DFT results

[DFT-HSE06] N on O's site in amorphous InGaZnO4 of low density (5.53 g/cm³), at an O site originally bonded to Ga at 1.90 Å, Zn at 2.02 Å, In at 2.11 Å, Zn at 2.12 Å (remark: a learned potential made the glass; not checked against measurements, and a related check on crystals missed; a single hole may be bound too weakly; one site in one model): correlation energy U = -0.70 eV